Computed values

* HgBeTe2 (space group I-42d, no. 122): r²SCAN r2SCAN phonon thermal conductivity in the a direction at 300 K from Boltzmann transport theory 1.75 W/mK, lattice thermal conductivity along the b axis at 300 K (BTE, r2SCAN) 1.75 W/mK, lattice thermal conductivity κL in the c direction at 300 K from the phonon BTE with the r2SCAN functional 1.59 W/mK, κ-weighted median phonon MFP (r2SCAN, BTE, 300 K) 130.9 nm, average LTC at 300 K excluding isotope scattering, from r2SCAN Boltzmann transport calculations 1.70 W/mK, 4ph scattering rate Γ_4ph normalised by the total rate for heat-carrying modes at 300 K (BTE with r2SCAN force constants) 21.7 %
* BaZn (space group Pnma, no. 62): linear response in r2SCAN electron-phonon coupling constant λ 0.75
* B19 WIr(100) surface (space group Pmma, no. 51): r²SCAN workfunction 4.99 eV
* Mg2Ag(001) surface (space group I4/mmm, no. 139): r²SCAN surface energy γ 0.78 J/m2
* CdAl4Sb4S (space group R3m, no. 160), temperature: 300: Boltzmann equation in PBEsol mean κL at 300 K (BTE, PBEsol) 11.03 W/mK, lowest directional κL at 300 K from the PBEsol phonon Boltzmann transport equation 8.31 W/mK, max/min anisotropy ratio of κ_lat at 300 K from Boltzmann transport calculations using the PBEsol functional 1.49, phonon ⟨Γ/ω⟩ at 300 K (PBEsol, BTE) 0.76 %, coherence fraction κC/κL at 300 K (PBEsol, BTE) 0.69 %
* Sr3Si2As4 (space group C2/c, no. 15): HSE06 with spin-orbit coupling where it matters, over all directions average electron effective mass 0.41 m₀
* MgNi2F6 (space group P-31m): Boltzmann equation in r2SCAN+U relative coherence contribution to the lattice thermal conductivity at 300 K (r2SCAN+U) 3.42 %, mean phonon Γ/ω (r2SCAN+U, 300 K) 1.2 %
* HfMoN2 (space group Pnma, no. 62), temperature: 300, mass of: Hf, mass: 88.9: Boltzmann equation in r2SCAN, with Hf's mass set to 88.9 (remark: without scattering by electrons; metallic, and in good metals electrons carry most of the heat; the lattice part leaves out scattering by electrons, so may be too high) average lattice thermal conductivity at 300 K (BTE, r2SCAN) with the atomic mass of one element changed 15.93 W/mK, r2SCAN Boltzmann-transport lattice thermal conductivity κl along the best-conducting direction at 300 K after mass substitution on one element 21.22 W/mK, r2SCAN BTE phonon thermal conductivity κph in the direction of poorest heat conduction at 300 K, with one element assigned a different mass 13.08 W/mK, κ_lat anisotropy ratio (max/min) at 300 K from the r2SCAN phonon BTE with mass substitution on a single element 1.62, κ_lat (avg., isotopically pure, 300 K, r2SCAN-BTE, mass of one element modified) 16.95 W/mK, lattice thermal conductivity along the a axis at 300 K from the Boltzmann transport equation in r2SCAN with the atomic mass of one element changed 13.50 W/mK